aqueous cleavage of the Si-O bond of Si(OH)3-OGe(OH)3 (a cluster model of SiGe's oxide) by HO2⁻ (keeping its O-O bond), 3 further explicit waters, etchant at 1 mol/L, associative path
functional: ωB97M-V/C-PCM//B3LYP-D4
remark: this method missed its lab check; the change with temperature is unreliable
log10(k_Eyring/s⁻¹) per bond at 80 °C with 1 mol/L etchant: 4.8

Si–Ge bond scission in aqueous Si(GeH3)3-GeH3, a molecular model of SiGe, by H2O with the aid of H3PO4, 3 further explicit waters, etchant at 1 mol/L, direct path with no adduct
functional: PBE0-D3(BJ)/SMD//B3LYP-D4
remark: this method missed its lab check; the change with temperature is unreliable; rough, as its top isn't a saddle; ωB97M-V's barriers for Ge and SiGe are far above those from measured etch rates
log10(k_Eyring/s⁻¹) per bond at 80 °C with 1 mol/L etchant: -10.6
log10(k_Eyring/s⁻¹) per bond at 160 °C with 1 mol/L etchant: -8.1

aqueous cleavage of the Si-N bond of SiCl(OH)2-NHSiH3 (a cluster model of nitride with leftover Cl) by F⁻, 3 further explicit waters, etchant at 1 mol/L, associative path
functional: ωB97M-V/C-PCM//B3LYP-D4
remark: this method missed its lab check; the change with temperature is unreliable; ωB97M-V's Si-N barriers are far below those from measured etch rates
log10(k_Eyring/s⁻¹) per bond at 80 °C with 1 mol/L etchant: 0.8

the aqueous oxidation of the Si-Si bond of SiH2-Si on an edge of a ten-atom cage cut from silicon and capped with H, as on a (100) face (a cluster model of silicon) by H2SO5, 3 further explicit waters, etchant at 1 mol/L, its parts already together, one-step oxidation
functional: PBE0-D3(BJ)/SMD//B3LYP-D4
remark: this method missed its lab check; the change with temperature is unreliable
log10 of the reaction rate per bond in 1/s from the Eyring equation at 80 °C with the preassociated etchant complex at 1 M: -7.3
log10 of the reaction rate per bond in 1/s from the Eyring equation at 130 °C with the preassociated etchant complex at 1 M: -6.0

reaction of the OH⁻ anion with Si(GeH3)(OH)2–GeH3 (model compound for SiGe) that cleaves the Si–Ge linkage in water, no further explicit waters, etchant at 1 mol/L, associative path
functional: DLPNO-CCSD(T)/CBS//B3LYP-D4 plus ωB97M-V/SMD solvation
remark: this method missed its lab check; the change with temperature is unreliable; with so few waters the barrier may be far off; ωB97M-V's barriers for Ge and SiGe are far above those from measured etch rates
log10(k_Eyring/s⁻¹) per bond at 80 °C with 1 mol/L etchant: 3.5

the aqueous cleavage of the Ge-O bond of Ge(GeH3)3-OH (a cluster model of germanium) by water, 3 further explicit waters, in pure water, associative path
functional: r2SCAN-D4/SMD//B3LYP-D4
remark: this method missed its lab check; the change with temperature is unreliable
base-10 logarithm of the per-bond Eyring rate (s⁻¹) in neat water at 80 °C: -3.2
base-10 logarithm of the per-bond Eyring rate (s⁻¹) in neat water at 160 °C: -1.7

aqueous reaction between the NH2O⁻ anion and Si(OH)3-H that breaks the Si–H bond, 3 further explicit waters, etchant at 1 mol/L, associative path
functional: DLPNO-CCSD(T)/CBS//B3LYP-D4 plus ωB97M-V/SMD solvation
remark: this method missed its lab check; the change with temperature is unreliable
log10(k_Eyring/s⁻¹) per bond at 80 °C with 1 mol/L etchant: 1.8

Si–N bond rupture upon HF attack on the silicon nitride model compound SiF3-NHSiH3 in aqueous media, 4 further explicit waters, etchant at 1 mol/L, associative path
functional: r2SCAN-D4/SMD//B3LYP-D4
remark: this method missed its lab check; the change with temperature is unreliable; ωB97M-V's Si-N barriers are far below those from measured etch rates
log10(k_Eyring/s⁻¹) per bond at 80 °C with 1 mol/L etchant: 6.8

aqueous Cd–Te oxidation reaction between Br2 and the Cd(OH)(H2O)2–TeH molecular cluster model of CdTe, 3 further explicit waters, etchant at 1 mol/L, multistep oxidation
functional: ωB97M-V/C-PCM//B3LYP-D4
remark: this method missed its lab check; the change with temperature is unreliable; rough, as its top isn't a saddle; the metal has fewer neighbors than in many solids, so may react far more easily than its film; the metal may hold too few waters; ωB97M-V's barriers on metals are below measured ones
log10(k_Eyring/s⁻¹) per bond at 80 °C with 1 mol/L etchant: 11.2

neutral hydrolysis in water of the Si–C linkage in SiF3–CH2F (cluster model of a low-k film as made or after plasma exposure), 3 further explicit waters, in pure water, associative path
functional: r2SCAN-D4/SMD//B3LYP-D4
remark: this method missed its lab check; the change with temperature is unreliable
base-10 logarithm of the per-bond Eyring rate (s⁻¹) in neat water at 80 °C: -4.6
base-10 logarithm of the per-bond Eyring rate (s⁻¹) in neat water at 160 °C: -2.9

the aqueous cleavage of the Al-N bond of Al(NH2)2(NH3)-NHAl(NH2)2(NH3) (a cluster model of AlN) by HF with H3O⁺, 3 further explicit waters, etchant at 1 mol/L, its parts already together, a path on which the metal first binds the new group
functional: r2SCAN-D4/SMD//B3LYP-D4
remark: this method missed its lab check; the change with temperature is unreliable; the metal has fewer neighbors than in many solids, so may react far more easily than its film; the metal may hold too few waters; ωB97M-V's barriers on metals are below measured ones; forms with a further bridge, which can be much lower, were left out
log10 of the reaction rate per bond in 1/s from the Eyring equation at 80 °C with the preassociated etchant complex at 1 M: 2.4

H3O⁺-mediated In–O bond hydrolysis in In(OH)2(H2O)–OIn(OH)2(H2O) (In2O3 cluster model) in aqueous solution, 3 further explicit waters, etchant at 1 mol/L, hydrolysis
functional: PBE0-D3(BJ)/SMD//B3LYP-D4
remark: this method missed its lab check; the change with temperature is unreliable; the metal has fewer neighbors than in many solids, so may react far more easily than its film; the metal may hold too few waters; ωB97M-V's barriers on metals are below measured ones; forms with a further bridge, which can be much lower, were left out
log10(k_Eyring/s⁻¹) per bond at 80 °C with 1 mol/L etchant: 6.0
log10(k_Eyring/s⁻¹) per bond at 160 °C with 1 mol/L etchant: 7.4

aqueous silicon–hydrogen bond oxidation in the Si(SiH3)(OH)2–H cluster model of Si with ClO⁻ as the oxidant, 3 further explicit waters, etchant at 1 mol/L, multistep oxidation
functional: DLPNO-CCSD(T)/CBS//B3LYP-D4 plus ωB97M-V/SMD solvation
remark: this method missed its lab check; the change with temperature is unreliable; only the oxidant's O transfer was searched, and its Cl transfer may be much faster
log10(k_Eyring/s⁻¹) per bond at 80 °C with 1 mol/L etchant: 1.8

HF-mediated oxidation of the Si-Si linkage of cluster SiH2(OH)-SiH3 (silicon model) by peracetic acid in H2O, 3 further explicit waters, etchant at 1 mol/L, its parts already together, multistep oxidation
functional: r2SCAN-D4/SMD//B3LYP-D4
remark: this method missed its lab check; the change with temperature is unreliable
log10 of the reaction rate per bond in 1/s from the Eyring equation at 80 °C with the preassociated etchant complex at 1 M: 3.0

the aqueous oxidation of the Si-Si bond of SiF-Si at a corner of a ten-atom cage cut from silicon and capped with H, as on a (111) face (a cluster model of silicon) by H2O2 with HF, 3 further explicit waters, etchant at 1 mol/L, its parts already together, multistep oxidation
functional: ωB97M-V/C-PCM//B3LYP-D4
remark: this method missed its lab check; the change with temperature is unreliable
log10 of the reaction rate per bond in 1/s from the Eyring equation at 80 °C with the preassociated etchant complex at 1 M: -3.5

H3O⁺-mediated Ge–O bond hydrolysis in Ge(OH)3–OGe(OH)3 (GeO2 cluster model) in aqueous solution, 2 further explicit waters, etchant at 1 mol/L, associative path
functional: ωB97M-V/C-PCM//B3LYP-D4
remark: this method missed its lab check; the change with temperature is unreliable; probably too high, as the hydronium must stay beside the bond
log10(k_Eyring/s⁻¹) per bond at 80 °C with 1 mol/L etchant: 4.8
log10(k_Eyring/s⁻¹) per bond at 160 °C with 1 mol/L etchant: 4.5

the aqueous cleavage of the Ge-Si bond of GeH2F-SiH3 (a cluster model of SiGe) by HF, 3 further explicit waters, etchant at 1 mol/L, direct path with no adduct
functional: r2SCAN-D4/SMD//B3LYP-D4
remark: this method missed its lab check; the change with temperature is unreliable; ωB97M-V's barriers for Ge and SiGe are far above those from measured etch rates
log10(k_Eyring/s⁻¹) per bond at 80 °C with 1 mol/L etchant: -10.8

aqueous cleavage of the Ge-O bond of Ge(GeH3)3-OH (a cluster model of germanium) by acid hydrolysis with H3O⁺, 3 further explicit waters, etchant at 1 mol/L, associative path
functional: LC-ωPBE-D3(BJ)/SMD//B3LYP-D4
remark: this method missed its lab check; the change with temperature is unreliable; the vibrations don't confirm a saddle
log10(k_Eyring/s⁻¹) per bond at 80 °C with 1 mol/L etchant: 6.6
log10(k_Eyring/s⁻¹) per bond at 160 °C with 1 mol/L etchant: 6.0

reaction of the OH⁻ anion with Si(OSiH3)(OH)2–OSiH3 (model compound for SiO2) that cleaves the Si–O linkage in water, 1 further explicit water, etchant at 1 mol/L, associative path
functional: r2SCAN-D4/SMD//B3LYP-D4
remark: this method missed its lab check; the change with temperature is unreliable; with so few waters the barrier may be far off
log10(k_Eyring/s⁻¹) per bond at 80 °C with 1 mol/L etchant: 4.9

the aqueous cleavage of the Sn-O bond of Sn(CH3)2(OH)-OSn(OH)2CH3 (a cluster model of a tin-oxo resist) by OH⁻, 3 further explicit waters, etchant at 1 mol/L, hydrolysis
functional: r2SCAN-D4/SMD//B3LYP-D4
remark: this method missed its lab check; the change with temperature is unreliable; rough, as its top isn't a saddle; the metal has fewer neighbors than in many solids, so may react far more easily than its film; the metal may hold too few waters; ωB97M-V's barriers on metals are below measured ones; forms with a further bridge, which can be much lower, were left out
log10(k_Eyring/s⁻¹) per bond at 80 °C with 1 mol/L etchant: 10.6

the aqueous cleavage of the Si-N bond of Si(NHSiH3)(NH2)2-NHSiH3 (a cluster model of silicon nitride) by OH⁻ with N(CH3)4⁺, 3 further explicit waters, etchant at 1 mol/L, its parts already together, associative path
functional: r2SCAN-D4/SMD//B3LYP-D4
remark: this method missed its lab check; the change with temperature is unreliable; ωB97M-V's Si-N barriers are far below those from measured etch rates
log10 of the reaction rate per bond in 1/s from the Eyring equation at 80 °C with the preassociated etchant complex at 1 M: 3.9

aqueous oxidation of the Si-Sb bond of SiF3-SbH2 (a cluster model of antimony-doped silicon) by HO2⁻, 3 further explicit waters, etchant at 1 mol/L, multistep oxidation
functional: ωB97M-V/C-PCM//B3LYP-D4
remark: this method missed its lab check; the change with temperature is unreliable
log10(k_Eyring/s⁻¹) per bond at 80 °C with 1 mol/L etchant: 8.3

the aqueous oxidation of the Si-H bond of SiH(GeH3)2-H (a cluster model of SiGe) by H2O2 with NH3, 3 further explicit waters, etchant at 1 mol/L, its parts already together, multistep oxidation
functional: PBE0-D3(BJ)/SMD//B3LYP-D4
remark: this method missed its lab check; the change with temperature is unreliable
log10 of the reaction rate per bond in 1/s from the Eyring equation at 80 °C with the preassociated etchant complex at 1 M: -3.5

aqueous H2O2 oxidation of Si–H in Si(SiH3)(OH)2-H with F⁻ present, a cluster model of Si, 3 further explicit waters, etchant at 1 mol/L, its parts already together, multistep oxidation
functional: PBE0-D3(BJ)/SMD//B3LYP-D4
remark: this method missed its lab check; the change with temperature is unreliable
log10 of the reaction rate per bond in 1/s from the Eyring equation at 80 °C with the preassociated etchant complex at 1 M: -0.7